First-principles data

[DFT (PBEsol)] ilmenite MgSnO3, [0001] axis strained uniaxially by +0.75%: strain averaged over the two transverse directions = -0.149 %
[r2SCAN meta-GGA] CsSnIBr2 perovskite (P4/mmm), [110] axis strained uniaxially by -1%: strain averaged over the two transverse directions = 0.317 %
[r2SCAN+rVV10] SnPd4Te5Se5 (P3m1), -0.75% uniaxial strain along [1-100]: strain averaged over the two transverse directions = 0.320 %
[DFT (PBE)] δ3-MoN, [0001] axis strained uniaxially by +2%: strain averaged over the two transverse directions = -0.571 %
[DFT (PBE)] YGaAl2N4 (P3m1), -1% uniaxial strain along [0001]: strain averaged over the two transverse directions = 0.268 %
[r2SCAN meta-GGA] TiNbO4 (I-4m2), -1.6% uniaxial strain along [110]: strain averaged over the two transverse directions = 0.704 %
[DFT (PBEsol)] tetragonal TlScF4 (P4/mmm), [001] axis strained uniaxially by +1%: strain averaged over the two transverse directions = -0.071 %
[DFT (PBEsol)] tetragonal MoFeGa (I4mm), [001] axis strained uniaxially by +3.6% (remark: doubtful): strain averaged over the two transverse directions = -1.417 %
[DFT-LDA] 24R-SiC, [0001] axis strained uniaxially by +1.5%: strain averaged over the two transverse directions = -0.133 %
[PBE+D3(BJ)] 2H-SnS2 (P-3m1), [1-100] axis strained uniaxially by -2.4%: strain averaged over the two transverse directions = 0.684 %
[DFT (PBEsol)] trigonal MgCd2Hg3Se6 (P3m1), [1-100] axis strained uniaxially by +3%: strain averaged over the two transverse directions = -1.112 %
[DFT (PBE)] rhombohedral Mg2Zn3S4Se (R3m), [11-20] axis strained uniaxially by +1.5%: strain averaged over the two transverse directions = -0.454 %
[DFT (PBE)] tetragonal CsRbFCl (P4mm), [110] axis strained uniaxially by +0.5%: strain averaged over the two transverse directions = -0.134 %
[DFT (PBEsol)] LiNO3 (R-3c), +2.25% uniaxial strain along [11-20]: strain averaged over the two transverse directions = -0.474 %
[DFT (PBEsol)] rhombohedral CuGaO2 (R3m), [11-20] axis strained uniaxially by +2.25%: strain averaged over the two transverse directions = -1.021 %
[DFT (PBEsol)] β-tridymite SiO2, [0001] axis strained uniaxially by -0.8%: strain averaged over the two transverse directions = 0.217 %
[DFT (PBEsol)] trigonal Mn2NiO3 (P-3m1), [0001] axis strained uniaxially by -0.8% (remark: doubtful): strain averaged over the two transverse directions = -0.067 %
[DFT-LDA] tetragonal Sr2ZrRuO6 (P4/mbm), [110] axis strained uniaxially by -1%: strain averaged over the two transverse directions = 0.281 %
[rev-vdW-DF2] trigonal MoWSSe3 (P3m1), [0001] axis strained uniaxially by -1.5%: strain averaged over the two transverse directions = 0.085 %
[DFT (PBEsol)] tetragonal Al2CoCu (P4/mmm), [110] axis strained uniaxially by +2.4%: strain averaged over the two transverse directions = -0.746 %
[DFT (PBEsol)] rhombohedral Hf4CN3 (R-3m), [0001] axis strained uniaxially by +1%: strain averaged over the two transverse directions = -0.261 %
[DFT (PBE)] rhombohedral B5AlN6 (R3), [0001] axis strained uniaxially by +1%: strain averaged over the two transverse directions = -0.126 %
[DFT (PBEsol)] rhombohedral Sc2In2GaN5 (R3m), [0001] axis strained uniaxially by +1%: strain averaged over the two transverse directions = -0.192 %
[DFT (PBE)] trigonal ordered ZnSe0.5Te0.5 (P3m1), [0001] axis strained uniaxially by +2%: strain averaged over the two transverse directions = -0.422 %